LiZnInP2 (P-4m2) by HSE → theoretical E_g (direct) 1.73 eV